Computed values

Within r²SCAN-D4/SMD//B3LYP-D4 with 12 explicit outer waters, the loss of H⁺ from [PdCl(H2O)3]⁺ to give [PdCl(OH)(H2O)2] in water (remark: the same calculation in ωB97M-V/SMD missed its lab check; the method's mean absolute error on like measurements is 2.6 log units) is found to have an acid dissociation constant (pKa) at 25 °C of 1.9.

Within harmonic transition-state theory on RPBE//rev-vdW-DF2, the reaction Ru(cyclo[C(C(CH3)2)CHCHC(CH3)CHCH])(chd)* → Ru(chd)* + cyclo[C(C(CH3)2)CHCHC(CH3)CHCH]* on Ru(0001) (chd: 1,3-cyclohexadiene) (remark: a bond is so stretched that an adsorbate may be little more than its pieces; the path may not begin at the reactant's pose; no saddle was found on the path) is found to have a base-10 logarithm of the forward reaction rate constant in s⁻¹ at 200 °C of 13.0, a base-10 logarithm of the forward reaction rate constant in s⁻¹ at 300 °C of 13.1 and a base-10 logarithm of the forward reaction rate constant in s⁻¹ at 400 °C of 13.1.

orthorhombic WGe2 [Pnma] (r2SCAN cell and atomic positions, with c > a > b) was studied in HSE06, where its specific Sharvin conductance, (111) plane equals 0.0823 ×10¹⁵ S/m².

Within PBEsol, S at the Σ19 (331)[1-10] symmetric tilt grain boundary in fcc Cu (0.9 solute atoms per nm²) (remark: the same calculation in r2SCAN missed its lab check) is found to have an impurity segregation energy at its preferred segregation site, relative to its preferred site in bulk copper (negative if bound) of -0.63 eV.

an isolated neutral He–B atom pair (lowest-energy state found, zero impact parameter, as a function of c.m. collision energy) was studied in scalar-relativistic CCSD(T) (remark: not checked against measurements), where its apsis of the collision at 1000 eV equals 0.0921 Å.

Within HSE06 on r²SCAN geometries, an O atom (bonded to 2 In and 2 Zn; 3.24 Å from the defect) at an O vacancy (charge +2; the missing O was bonded to 1 In and 3 Zn; nearest metals Zn at 2.0 Å, In at 2.2 Å, Zn at 2.4 Å, Zn at 2.7 Å and Zn at 3.3 Å) in amorphous InGaZnO4 (a-InGaZnO4) (remark: such values missed their lab check; a learned potential made the glass; includes a lasting rearrangement of the glass) is found to have a ¹⁷O QCC (C_Q) of 2.45 MHz.

an As dangling bond (backed by two Ga and one As) near the interface of Al2O3 on As-terminated GaAs(001) (1.2 Å into the GaAs from interface 1, the upper As-terminated (001) face of GaAs against Al2O3, total charge +1, reaction: As-H + H on an anion → bare As + H2) was studied in r²SCAN (remark: one path at one site in one model; the H2 is bound to the site; an end point may not be fully relaxed; more than one step, with one saddle converged; the path dips below its start; only H's modes are counted; not checked against measurements), where its ZPE correction to the forward barrier (H) equals -0.160 eV, its ZPE correction to the forward barrier (D) equals -0.113 eV, its zero-point shift of the backward barrier, protium equals 0.001 eV, its ZPE(transition state) − ZPE(final state) for deuterium equals 0.001 eV, its zero-point energy of the products minus that of the reactants, with hydrogen equals -0.161 eV and its zero-point energy correction to the reaction energy, with deuterium equals -0.114 eV.

Within PBEsol, tetragonal Sn3Ba5 [I4/mcm] (relaxed using the r2SCAN functional) is found to have a specific Sharvin conductance, (001) plane of 0.0358 ×10¹⁵ S/m², a specific Sharvin conductance, (100) plane of 0.0798 ×10¹⁵ S/m², a specific Sharvin conductance, (110) plane of 0.0822 ×10¹⁵ S/m², a specific Sharvin conductance, (101) plane of 0.0751 ×10¹⁵ S/m² and a specific Sharvin conductance, (111) plane of 0.0789 ×10¹⁵ S/m².

Within RPBE//rev-vdW-DF2, the reaction TiF4* → TiF3* + F* on Si-terminated C54-TiSi2(111) precovered with 8.8 Si per nm² (1.36 nm² cell) (remark: DFT didn't follow the whole path; the saddle is mainly another motion than the bond's breaking) is found to have a reverse barrier referenced to the products adsorbed separately of 0.59 eV, an E_TS relative to the gas-phase reactant of 0.93 eV and a change in transition-state energy from the clean surface, with both energies relative to the gas of 0.26 eV.

Within PBEsol ΔSCF on r²SCAN+rVV10 geometries, a Si atom (in C2H6ClSi; bonded to 2 C and Cl, and to Rh of the surface) of reacted SiMe2Cl2 (split into C2H6ClSi (on Rh) and Cl (on Rh)) on clean Rh(111) surface (surface concentration Γ = 1.01 nm⁻²) (remark: not checked against measurements; other products may be lower) is found to have a core-level Si 2p3/2 binding-energy shift (relative to Si bonded to 2 C and 2 Cl in gaseous SiMe2Cl2, after adding the adsorbate-free surface's work function) of -2.71 eV.

pseudomorphic Fe/Cu(100) was studied in RPBE (remark: the same calculation in r2SCAN+rVV10 missed its lab check on wetting), where its film growth energy per atom for ML 1 with unstrained bulk metal as the reference (negative sign = wetting) equals 0.61 eV, its layer 2 addition energy per atom, relative to the equilibrium bulk metal equals 0.00 eV, its layer 3 addition energy per atom, relative to the equilibrium bulk metal equals 0.13 eV, its formation energy of the first monolayer per unit area, from the bulk metal and the bare substrate equals 1.45 J/m2, its binding energy per atom of the first monolayer relative to free atoms (positive = bound) equals 3.66 eV and its ΔE_bury per atom (first ML beneath one substrate layer) equals -0.30 eV.

the aqueous conversion of [Co(C3H2O4)(OH)(H2O)3]⁻ (octahedral, quartet, ligand bound by 2 carboxyl O) to [Co(C3H2O4)(OH)(H2O)2]⁻ (trigonal bipyramidal, quartet, ligand bound by 2 carboxyl O) (balanced by liquid water; ligand, in any protonation state: malonate) was studied in ωB97M-V/SMD//B3LYP-D4 with no outer waters (remark: not checked against measurements), where its standard-state Gibbs free energy change (25 °C) equals -11.1 kJ/mol.